Calculations on the (010) surface of Al2B3As3Sb2 (Imm2) (5.6 Å thin film) with PBEsol (remark: doubtful: the cells may differ in a second way, such as a distortion that only some of them made, so their differences needn't come from the stated change) yield a work function φ of 4.6 eV. Calculations on the (100) surface of LaCu2GaSn (P4/nmm) (4.4 Å film) with r2SCAN yield a density of states N(E) averaged over approximately EF ± 0.2 eV of 0.811 states/eV per atom.